Simulation summary

Calculations on AsLa$_6$P$_3$Se$_2$ in C2 with SevenNet-0 (machine-learned potential) yield a bulk modulus B$_0$ of 68 GPa. With SevenNet-l3i5 (machine-learned potential), we obtain for AsGaLa$_2$Ni$_2$ in P-6m2 a bulk modulus B$_0$ of 84 GPa. Calculations on In$_2$Se$_4$Zn in P-42m with PET-OMAD-S (machine-learned potential) yield a bulk modulus B$_0$ of 38 GPa. Calculations on In4Al2AsPSb4 in C2 with PBEsol yield a bulk modulus B$_0$ of 51 GPa. With PBEsol, we obtain for B$_4$NbV in Pmma (2/2 superlattice) a bulk modulus B$_0$ of 298 GPa. With MACE-MPA-0 (machine-learned potential), we obtain for ordered In$_{0.125}$Ga$_{0.375}$Al$_{0.5}$P in R3m a bulk modulus B$_0$ of 86 GPa. With PBEsol, we obtain for H$_2$IRbSe in Pmma a bulk modulus B$_0$ of 7 GPa. Calculations on Ba$_2$O$_6$PtZr in Fm-3m with LDA yield a bulk modulus B$_0$ of 191 GPa. With PBEsol, we obtain for LiNaTe in F-43m a bulk modulus B$_0$ of 23 GPa. Calculations on C$_4$NbSi$_2$W in P3m1 with PBEsol yield a bulk modulus B$_0$ of 222 GPa. With PBEsol, we obtain for CoLa$_2$NiRh$_2$ in C2/m a bulk modulus B$_0$ of 140 GPa. Calculations on AsMoP in Cmc2$_1$ with HSE06 yield a bulk modulus B$_0$ of 181 GPa. Calculations on GaSi$_3$W$_2$ in P4mm with PET-OMat-S (machine-learned potential) yield a bulk modulus B$_0$ of 194 GPa. Calculations on Mg2Cd2Zn2Te5Se in Pm with PET-OMat-S (machine-learned potential) yield a bulk modulus B$_0$ of 38 GPa. Calculations on AgAl$_2$Ti in Fm-3m with PET-OMat-S (machine-learned potential) yield a bulk modulus B$_0$ of 98 GPa. With Stillinger-Weber (force field), we obtain for HgS$_6$Zn$_5$ in P3m1 a bulk modulus B$_0$ of 78 GPa.